r2SCAN run on amorphous form of InGaZnO4, Ga atom (bonded to 4 O; to 5 O without the defect; 2.70 Å from the defect) at an O vacancy holding two H (charge +2; as one H on metal and a hydroxyl; the missing O was bonded to 1 Ga and 3 Zn; nearest metals Zn at 1.8 Å, Zn at 1.9 Å, Zn at 2.7 Å, Ga at 3.1 Å and In at 3.4 Å) (remark: such values missed their lab check; a learned potential made the glass) finished: NQCC C_Q for Ga-71 = -19.2 MHz, asymmetry ηQ of the quadrupole coupling tensor = 0.67